According to LDA, Hf2SnS2Se4 in P3m1 (remark: doubtful: the gap is so narrow that the bands may be inverted) has an effective mass of electrons of 0.42 m_e.
According to r2SCAN, K4Pt2Te3Se in Cm ((100) biaxial strain, ε = +0.8%) (remark: doubtful) has an effective mass of electrons of 0.42 m_e.
At the r2SCAN level, Ta2Co2AlAs in I-42d (remark: doubtful) shows an effective mass of electrons of 1.37 m_e.
At the r2SCAN+rVV10+SOC level, Lu2Si2O7 in C2/m (+1.12% shear strain between [001] and [010]) shows an effective mass of electrons of 0.48 m_e.
According to HSE06, BaPtO3 in P63/mmc has an effective mass of electrons of 0.84 m_e.
At the r2SCAN level, ZnAs2 in Pna21 shows an effective mass of electrons of 0.47 m_e. Measurements on ZnAs2 (monoclinic, P21/c) find an electron mass of 0.35 m_e.
At the rev-vdW-DF2 level, Ac2SiI2 in P-3m1 ((0001) biaxial strain, ε = +1%) shows an effective mass of electrons of 0.30 m_e.
At the rVV10 level, C20H8F2Mn2O8S2 in P-1 (remark: doubtful) shows an effective mass of electrons of 7.08 m_e.
At the HSE06+D3 level, C7H8N4Te in P21 (at 3 GPa) shows an effective mass of electrons of 2.83 m_e.
According to r2SCAN, orthorhombic BaTiO3 has an effective mass of electrons of 0.83 m_e. Experimentally, BaTiO3 (P4mm) has an electron mass of 6.5 m_e (n-type).
At the r2SCAN level, MgCu2SnSe4 in I-4 (remark: doubtful: the gap is so narrow that the bands may be inverted) shows an effective mass of electrons of 0.06 m_e.
At the rev-vdW-DF2 level, Au2N4TeSe in P-1 (P-1 chemical order, 100% hetero-pairs) (remark: doubtful) shows an effective mass of electrons of 0.82 m_e.
According to vdW-DF3-opt2, C3H20N4O10 in Fmm2 (at 3 GPa) has an effective mass of electrons of 0.67 m_e.
At the r2SCAN+D3(BJ) level, C6H6O4 in P21 (at 1 GPa) shows an effective mass of electrons of 2.14 m_e.
At the LDA level, SiCl2F3I in Cmce (at 2 GPa) shows an effective mass of electrons of 1.38 m_e.
At the PBEsol level, Ba2SrZr2TiO9 in P-3m1 shows an effective mass of electrons of 0.60 m_e.